crystal, symmetry, functional, mean atomic volume [Å³ per atom]
BaS2O6F2, P-3m1, r²SCAN, 16.6